DFT results

CrGeO4 (space group I4_1md) | DFT (LDA) | electronic density of states near the Fermi level (within about 0.4 eV): 0.204 states/eV per atom | spin polarization near EF: 99.45 % | maximum local spin moment: 2.122 μ_B